With r2SCAN meta-GGA, we obtain for an O atom (of a hydroxyl; neighbours Zn at 1.88 Å (which has 4 O), In at 2.20 Å (6 O); H at 0.997 Å; 1.0 Å from the defect) at an O vacancy holding two H (charge +2; as one H on metal and a hydroxyl; the missing O was bonded to 1 In, 1 Ga and 2 Zn; nearest metals Ga at 1.9 Å, Zn at 2.1 Å, Zn at 2.5 Å, In at 2.6 Å and Ga at 3.5 Å) in a-InGaZnO4 (cooling rate 3 K/ps) (remark: such values missed their lab check; a learned potential made the glass; includes a lasting rearrangement of the glass) a ¹⁷O quadrupole coupling constant (C_Q) of -4.13 MHz and an EFG asymmetry parameter η of 0.62.